1. UCuAs2 (P4/nmm): DFT-r2SCAN mean atomic volume 19.0 Å3/atom
2. PdCo2Pt5Ni2 (P2/m), +1% strain applied along the [100] axis: DFT-HSE06 mean atomic volume 14.3 Å3/atom
3. Ti3W3Al2C4 (P3m1): LAK (remark: doubtful: it includes the strain energy of another functional's geometry) formation enthalpy -0.51 eV per atom
4. YLiGa (C2/m): r2SCAN+rVV10 D(E) averaged from about 0.2 eV below to about 0.2 eV above EF 0.457 states/eV per atom